DFT results

We ran MACE-MPA-0 (machine-learned potential) on ScInGa2Al4O12 in No. 6 and found that its highest Γ-point phonon frequency of the simulation cell is 794.5 cm-1 and its E_mix (ref. ScGaAl2O6 and InGaAl2O6, both Pm) is -0.111 meV atom⁻¹. We ran HSE06@PBE on a two-dimensional structure of ordered SnS1.5Se0.5 in No. 8 (1 ML) (remark: doubtful) and found that its ionization energy is 6.77 eV. We ran optB88-vdW on corundum V2O3 (remark: doubtful) and found that its electronic density of states near the Fermi level (within about 0.2 eV) is 0.269 states/eV per atom and its DOS spin polarization near EF is 29.55 %. When a Si dopant on a P site (site 1 of 2) in AgMnPO4 in No. 2 (1 of 4 replaced) is calculated with TPSS (remark: doubtful: it includes the strain energy of another functional's geometry), the substitution energy E_sub is -0.98 eV. We ran PBE+D3(BJ) on a sheet of tetradymite-type Bi2Te2Se in R-3m (2 layers) and found that its calculated band-gap energy is 0.48 eV. In the lab, Bi2Te2Se (R-3m) shows a band gap of 0.3 eV (n-type). When a two-dimensional structure of 6H-CdI2 in No. 164 (N = 4 layers) is calculated with r2SCAN+rVV10, the ionization energy is 6.57 eV. We ran LDA on the (11-20) surface of Ga3PAs2 in No. 156 (thickness t = 5.9 Å) and found that its E_vac − E_CBM is 5.01 eV. When ordered Sn0.0625Ge0.0625Si0.875 in No. 8 is calculated with GFN1-xTB (tight binding) (remark: doubtful: the gap is so narrow that the bands may be inverted), the electron effective mass is 0.38 m_e. When the (100) surface of Ga2AlNP2 in No. 44 (thickness t = 5.4 Å) is calculated with HSE06@PBE, the E_vac − E_CBM is 4.53 eV. When the (001) surface of MnNi2Ge2 in No. 63 (thickness t = 4.8 Å) is calculated with r²SCAN (remark: doubtful: it includes the strain energy of another functional's geometry), the surface energy γ is 0.80 J/m². When the (100) surface of CeAgCuGe2 in No. 119 (thickness t = 4.2 Å) is calculated with GGA-PBEsol, the magnetic moment per atom is 0.15 μB/atom. When Sb6SSe4Te4 in No. 8 is calculated with HSE06@PBE, the calculated band-gap energy is 0.43 eV. When the (110) surface of YSc3InN5 in No. 107 (thickness t = 9.2 Å) is calculated with GGA-PBEsol, the E_vac − E_CBM is 2.88 eV. When an Al dopant on a Ge site (site 3 of 3) in ordered Ge1.5Si1.5N4 in No. 9 (1 of 6 replaced) is calculated with r²SCAN (remark: doubtful), the net spin magnetisation per cell is 0.499 μB and the max. atomic spin moment ms is 0.093 μB. We ran PET-OMat-S (machine-learned potential) on a neutral vacant Si site in TaSi2 in No. 151 (Si-rich limit, 27-atom supercell) and found that its defect formation energy is 1.77 eV. When a vanadium dopant on a Ti site (site 1 of 2) in ordered Hf0.25Ti0.75O2 in No. 10 (1 of 6 replaced) is calculated with GGA-PBEsol (remark: doubtful), the net spin magnetisation per cell is 1 μB and the max. atomic spin moment ms is 0.926 μB.